{"compound": "monoclinic hafnium oxide", "system": "Ti at an interstitial site (Tiᵢ), net magnetization 1 μB (q = +3), 0 μB (q = +2)", "method": "DD-r2SCAN + one-dimensional multiphonon theory with HSE06 coupling", "remark": "the spin is unsure; a lower electronic state was found; other routes probably dominate; depends on where the coupling is taken; such values missed their lab check badly, and real capture can be far faster", "σ_n (direct multiphonon, 300 K, q = +3) [cm²]": 4.3e-21}